methylated a-SiO2 representing SiOCH, with surface densities of 2.8 nm⁻² for Si-CH3 and 1.4 nm⁻² for OH, reaction OH* + AcOH → OAc* + H2O (AcOH = acetic acid), surface cell area 1.45 nm², p = 10 Pa by transition-state theory on optB88-vdW//r2SCAN+rVV10 (remark: r2SCAN+rVV10 missed its lab check on sticking probabilities; a lower, reacted state exists; one patch of a glass that a learned potential made; the slab may have a lower form) -> log10 of the net rate per site in s⁻¹ at 150 °C, for this reaction in the absence of competing ones -0.7, log10 of the net rate per site in s⁻¹ at 250 °C, for this reaction in the absence of competing ones -0.8, log10 of the net rate per site in s⁻¹ at 350 °C, for this reaction in the absence of competing ones -0.8, log10 of the net rate per site in s⁻¹ at 450 °C, for this reaction in the absence of competing ones -0.9
a-Al2O3 with a surface OH coverage of 7.2 per nm², reaction C2F3O2* + H* → CF3COOH at a full inhibitor layer of CF3COOH (bound by CF3COOH + OH* → C2O2F3* + H2O; 3.6 per nm²), 1.11 nm² supercell by transition-state theory on r2SCAN+rVV10 (remark: this method missed its lab check on layers' densities and losses; one patch of a glass that a learned potential made; the loss may only thin the layer; the slab has a lower form) -> log10 of the net rate per site in s⁻¹ at 150 °C, for this reaction in the absence of competing ones -1.1, log10 of the net rate per site in s⁻¹ at 250 °C, for this reaction in the absence of competing ones 2.6, log10 of the net rate per site in s⁻¹ at 350 °C, for this reaction in the absence of competing ones 5.1, log10 of the net rate per site in s⁻¹ at 450 °C, for this reaction in the absence of competing ones 6.8